We ran r²SCAN+D4 on triclinic ordered GeSe0.875S0.125 [P-1, no. 2] and found that its largest principal value of the lattice thermal conductivity tensor at room temperature from r²SCAN with van der Waals interactions is 7.0 W/m·K. When trigonal Ga2Mg2S5 [P-3m1, no. 164] is calculated with r²SCAN+rVV10, the largest principal value of the lattice thermal conductivity tensor at room temperature from r²SCAN with van der Waals interactions is 14.1 W/m·K. We ran r²SCAN+rVV10 on massicot (lead(II) oxide) and found that its largest principal value of the lattice thermal conductivity tensor at room temperature from r²SCAN with van der Waals interactions is 6.8 W/m·K.